Computed values

Q: What does r2SCAN+rVV10 give for a loss peak (mostly the O-H stretch of OH bonded to Hf and Si) in the infrared difference spectrum (after less before, reacting groups only, field normal to the surface, 20 cm-1 line width) of the step Hf-O-H* + ZnEt2 → Hf-O-ZnEt* + C2H6 (earlier: HfCl4 binds at O-H and loses Cl as HCl, then H2O replaces the grafted group's Cl with OH, releasing HCl (three times)) on hydroxylated α-cristobalite SiO2(101) (single silanols, 4.9 OH/nm²) (in-plane cell area of 1.6 nm²) (remark: such values missed their lab check in r2SCAN+rVV10; the product may have lower forms)?
A: The harmonic wavenumber is 3693 cm-1.

Task: estimate the rev-vdW-DF2 result for the reaction HCOOH* → CHOH* + O* on Ir(111) precovered with 1.9 acac per nm² (1.61 nm² cell, acac: acetylacetonate) (remark: this method missed its lab check on clean surfaces' barriers; the clean surface's cell may differ in width).
Answer: energy of the transition state less that on the clean surface, both relative to the gas 0.00 eV

Q: What does r2SCAN ΔSCF on HSE06 geometries give for an added S atom (bonded to 2 Si at 2.15 to 2.18 Å with an angle of 89°; 0.7 Å into the amorphous SiO2 from the interface) at a Si dangling bond (backed by three Si, a model of the Pb1 centre) with added S (charge +1; at the interface) in a stack of SiO2 on Si(001) (remark: atoms' shifts narrowly missed their lab check; one small model of the interface)?
A: The core-level S 2p3/2 binding energy (from the valence band maximum of Si, calibrated to one measured line) is 161.80 eV.

Task: estimate the DFT-r2SCAN result for In incorporated on the Si sublattice in zirconium disilicide [Cmcm, orthorhombic] (lowest of the nonequivalent sites, elemental-reference or zero-vacancy-energy bounds for the rich limits, equilibrium with other compounds disregarded) (remark: not checked against measurements).
Answer: solution energy (Zr-rich, In from bulk In) -0.22 eV and solution energy (Si-rich, In from bulk In) 0.57 eV